HSE06 on r2SCAN+rVV10 geometries run on substrate-free ZrO2 film with a thickness of 2 cation layers, cut parallel to the (100) plane of the polar Pca21 crystal, bare slab, polar direction along c (remark: not checked against measurements; the film left that phase as it relaxed, and what it became depends on the search; the k-mesh can miss a band edge) finished: VBM depth below the mean vacuum level of the two faces = 8.37 eV, E_vac − E_CBM averaged over both faces = 3.09 eV, calculated band-gap energy (counting any surface states) = 5.3 eV